DFT results

| compound | symmetry | system | theory | remark | result |
|---|---|---|---|---|---|
| interstitial H near the Si3N4/GaN interfaces on both polar faces | - | 2.5 Å into the GaN from interface 2, the N face, (000-1), of GaN against Si3N4, bonded to 1 N at charge +1, bonded to 2 Ga at charge -1 | hybrid DFT (HSE06) | one site in one model | net spin moment (charge state +1) 0.00 μB; length of the H atom's shortest bond, to N (charge state +1) 1.017 Å; intrinsic atomic orbital (IAO) charge of the H atom (charge state +1) 0.27 e |
| wurtzite GaN co-doped with Zn (8.33% of cation sites) and Hf (8.33% of cation sites) | - | (0001) film at -2% biaxial strain, one quasi-random Ga40Zn4Hf4N48 cell, uniform polarization reversal through the layered hexagonal structure | HSE06 on r²SCAN+rVV10 geometries | not checked against measurements | switching barrier 555.1 meV per formula unit |
| gas-phase protolysis TiCpCl3 + HBr → TiCpBrCl2 + HCl | - | - | ωB97X-D3(BJ) | - | activation entropy at 298 K and 1 bar (from separated reactants, singlet path) -167.1 J/(mol K); zero-point contribution to the activation enthalpy (from separated reactants, singlet path) -1.5 kJ/mol |
| reactant complex of the gas-phase abstraction Ru(cymene)(tmm) + CH3 → Ru(cyclo[C(CH(CH2)(CH3))CHCHC(CH3)CHCH])(tmm) + CH4 | - | doublet; cymene: p-cymene, tmm: trimethylenemethane | ωB97X-D3(BJ) | - | entropy at 298 K and 1 bar relative to the separated reactants -93.8 J/(mol K); total Hirshfeld charge on the first reactant's atoms -0.01 e; net spin population on the first reactant's atoms 0.03 |
| interstitial O near the interface of amorphous HfO2 on amorphous Al2O3 | - | 3.2 Å into the amorphous HfO2 from interface 2, bonded to 1 Al + 1 Hf + 1 O at charge +2, bonded to 1 Al + 2 Hf at charge -2, Fermi level at the VBM of amorphous HfO2, against O2 molecules | HISS | one site in one model; its depth differs with its charge; not checked against measurements | formation energy (charge -2) 5.45 eV |
| reaction IrF6* → IrF5* + F* on Si-terminated IrSi(011) (axes b < a < c) precovered with 3.8 N(CH3)2 per nm² | - | 1.57 nm² cell | r²SCAN+rVV10//rev-vdW-DF2 | the same calculation in rev-vdW-DF2 missed its lab check on clean surfaces' barriers; the layer rearranges into a higher form than its reference, and a lower one may exist; any barrier to entering the layer is left out | energy of the transition state relative to the gas-phase reactant -4.81 eV |
| (0001) face of SiC (4H polytype) bearing one OH per uppermost Si atom | - | F atom (in F5W; bonded to W) of the adsorbed product of the step O-H* + WF6 → O-WF5* + HF, coverage 1.02 per nm² | PBEsol ΔSCF on r²SCAN+rVV10 geometries | its lab check passed, but had no case like this; an idealized termination; the product may have lower forms; less sure, as electrons probably drifted into a level that the hole pulls down | core-level F 1s binding energy (from the vacuum level of the adsorbate-free surface, calibrated to one measured line) 690.01 eV |
| hexagonal CMo | P-6m2 | Sn diffusion by exchange with a vacancy, on C's site, paired with a vacancy of C | PBEsol on r²SCAN geometries | the same calculation in r2SCAN missed its lab check; an upper bound | activation energy of diffusion at a fixed vacancy concentration 2.43 eV |
| phosphosilicate glass (P/Si molar ratio 0.125, simulated as Si32P4O74) | - | reaction Si-O + H2S → Si-SH + H-O of one molecule with one Si-O bond, at one 1.62 Å bond picked as typical, with the attacked Si bonded to 4 O, and the leaving O to 2 Si at an angle of 141° to the bond | PBE0-D3(BJ) on r²SCAN+rVV10 geometries | not checked against measurements; the glass is a bond-switching model | energy of the molecule beside the bond before it reacts (relative to the free gas and the empty glass) 0.40 eV |
| clean Ru(0001) surface | - | surface Ru atom (bonded to 9 Ru, and to Ti of the adsorbate; level with the adsorbate-free surface's top heavy atom) beside intact adsorbed TiF4, coverage 0.99 per nm² | r²SCAN ΔSCF on r²SCAN+rVV10 geometries | its lab check passed, but had no case like this | core-level Ru 3d5/2 binding energy (from the Fermi level, calibrated to one measured line) 279.51 eV; core-level Ru 3d5/2 binding-energy shift (relative to the substrate's own line) -0.48 eV; initial-state part of the Ru 3d5/2 shift (relative to the substrate's own line) -0.55 eV; final-state (screening) part of the Ru 3d5/2 shift (relative to the substrate's own line) 0.07 eV |
| monoclinic ZrO2 | P21/c | Al on Zr's site next to C on O's site, charge +2, spin 1/2, on the O site with 3 Zr at a mean 2.09 Å, about C1 symmetry, nucleus: Al with 4 O at 1.81 to 1.94 Å and 1 C at 1.94 Å, part of the defect, 1.94 Å from the atom with the most spin | DD-PBE0 on HSE06 geometries | - | quadrupole coupling eQVzz/h of ²⁷Al -8.21 MHz; net spin on the atom (in its Voronoi cell) 0.034 electrons |
| Zr on the Cu sublattice at the coincidence-matched interface of Al-terminated θ-CuAl2(001) and bilayer graphene | - | most stable site, one solute atom per 1.08 nm², matched at 3:20 surface cells, rotated by 15°, graphene strained by 3.5% and -0.4% | r²SCAN+rVV10 | an idealized interface, with no sites tried inside the graphene; a lower, rearranged form isn't counted | shortest Zr-Al distance from the solute 2.76 Å; shortest Zr-Cu distance from the solute 2.89 Å; Voronoi volume of the Zr solute 19.7 Å³ |
| dangling bond on a Si atom bonded to three O atoms, near the interface of nitrided SiO2 on Si0.75Ge0.25(110) strained to Si | - | 6.1 Å into the amorphous SiO2 from interface 1, total charge 0, reaction: Si• + H2O → Si-OH + H | r²SCAN + transition-state theory with a kT/h prefactor | one path at one site in one model; the bonds that change differ from those named; only one step of a longer route, starting from an intermediate; the products have a lower arrangement; not checked against measurements | log10 of the zero-point-corrected reverse rate per second (at 125 °C) 3.4; log10 of the zero-point-corrected reverse rate per second (at 400 °C) 7.5 |
| Ge4Se3S | P-1 | Sb on Se's site, an ordered alloy, on the 2i site with 3 Ge neighbours at a mean 2.57 Å | r²SCAN+rVV10 | - | distance from the Sb atom to its nearest neighbour, Ge (charge 0) 2.71 Å; displacement of the Sb atom from the lattice site (charge 0) 0.15 Å; distance from the Sb atom to its nearest neighbour, Ge (charge -1) 2.69 Å; displacement of the Sb atom from the lattice site (charge -1) 0.16 Å |
| Si2Cl6 adsorbed on the CH2CHCH2-precovered (2.6 nm⁻²), Co/Si-terminated CoSi(100) surface | - | 1.17 nm² cell | RPBE//rev-vdW-DF2 | the same calculation in rev-vdW-DF2 missed its lab check on clean surfaces; it may split as it lands; an adsorbed state may be short-lived | change in adsorption energy from the clean surface (positive if weaker) 0.71 eV |
| hafnon (HfO4Si) | - | Zn dopant on a Hf site, net spin 2 μB at charge +2 and 1 μB at charge +1 | HISS | the same atoms are lower as another defect; such values missed their lab check | vertical emission energy if radiative (electron capture at charge +2) 5.93 eV; vertical photoionization energy (hole release from charge +2) 2.28 eV |